{"formula": "ordered In₀.₅Ga₀.₂₅Al₀.₂₅Sb", "sg": "Pmm2, no. 25", "case": "-1% equibiaxial strain in (001)", "xc": "SevenNet-l3i5 (machine-learned potential)", "E(ε) − E(0) [meV atom⁻¹]": 1.051, "average in-plane stress (tensile positive) [GPa]": -0.509}
{"formula": "ordered Si₀.₅Ge₀.₅", "sg": "Pmma, no. 51", "case": "+1% (001) biaxial strain, out-of-plane dimension fixed", "xc": "GFN1-xTB (tight binding)", "E(ε) − E(0) [meV atom⁻¹]": 2.439, "average in-plane stress (tensile positive) [GPa]": 1.647}
{"formula": "Si₃GeSn₂", "sg": "Cm, no. 8", "case": "-2.25% [001] uniaxial strain, lateral dimensions fixed", "xc": "MACE-MPA-0 (machine-learned potential)", "E(ε) − E(0) [meV atom⁻¹]": 4.459, "uniaxial tensile stress (negative in compression) [GPa]": -2.556}
{"formula": "Na2TiWO6", "sg": "R3", "case": "-1.5% uniaxial strain along [11-20], other dimensions held", "xc": "PBE", "E(ε) − E(0) [meV atom⁻¹]": 2.000, "uniaxial tensile stress (negative in compression) [GPa]": -3.311}
{"formula": "SiC", "sg": "P3m1, no. 156", "case": "uniaxial strain ε = +1% along [0001]", "xc": "PET-OMat-S (machine-learned potential)", "E(ε) − E(0) [meV atom⁻¹]": 1.634, "uniaxial tensile stress (negative in compression) [GPa]": 5.031}
{"formula": "NiCr₂O₄", "sg": "Fd3̄m, no. 227", "case": "+1.5% equibiaxial strain in (001)", "xc": "MACE-MPA-0 (machine-learned potential)", "E(ε) − E(0) [meV atom⁻¹]": 4.244, "average in-plane stress (tensile positive) [GPa]": 4.244}
{"formula": "GaAl5N6", "sg": "P31m", "case": "+2% biaxial strain in the (11-20) plane", "xc": "SevenNet-l3i5 (machine-learned potential)", "E(ε) − E(0) [meV atom⁻¹]": 9.996, "average in-plane stress (tensile positive) [GPa]": 7.281}
{"formula": "In2GaAlN4", "sg": "Pm", "case": "+2% biaxial strain in the (010) plane", "xc": "GFN1-xTB (tight binding)", "E(ε) − E(0) [meV atom⁻¹]": 5.601, "average in-plane stress (tensile positive) [GPa]": 3.001}